Calculated properties

Compound; System; Theory; Remark; min. Hf-F bond distance [Å]; d_max(Hf–F) [Å]; min. Hf-O bond distance [Å]; d_max(Hf–O) [Å]
surface-fluorinated (-111)-oriented monoclinic HfO2 (fluorine areal density 18.3 nm⁻²); "surface Hf atom (bonded to 4 F and 4 O; 2.2 Å below the adsorbate-free surface's top heavy atom) beside intact adsorbed HNMe2, surface coverage 0.76 nm⁻²"; r2SCAN+rVV10; "the surface is metastable, as it has a lower form; a bond of the surface opens"; 1.89; 2.23; 2.11; 2.37